{"compound": "galena (PbS)", "space_group": "Fm-3m", "system": "Re on Pb's site", "method": "HSE06", "remark": "this charge state isn't settled", "nearest-neighbour Re–S distance, charge state +2 [Å]": 2.44, "distance of the Re atom from the lattice site, charge +2 [Å]": 0.01}